## ordered InP<sub>0.75</sub>Sb<sub>0.25</sub> (P3m1, trigonal), point defect V<sub>In</sub><sup>0</sup> (site 3 of 4), 32-site supercell
PBE results
remark: doubtful: the moment doesn't fit the electron count, so bands are partly filled on this k-mesh
theoretical HOMO-LUMO energy gap ΔE<sub>HL</sub>: 0.000 eV

## ordered Sn<sub>0.25</sub>Ge<sub>0.75</sub>Te (Cm, monoclinic), point defect V<sub>Te</sub><sup>0</sup> (site 1 of 3), 24-site supercell
PBE results
theoretical HOMO-LUMO energy gap ΔE<sub>HL</sub>: 0.000 eV

## WMo<sub>3</sub>S<sub>4</sub>Te<sub>4</sub> (P3m1, trigonal)
PBE results
theoretical HOMO-LUMO energy gap ΔE<sub>HL</sub>: 0.000 eV

## ordered Ge<sub>0.75</sub>Sn<sub>0.25</sub> (P-3m1, trigonal), point defect P<sub>Sn</sub>, site fraction 1/8
PBEsol results
theoretical HOMO-LUMO energy gap ΔE<sub>HL</sub>: 0.000 eV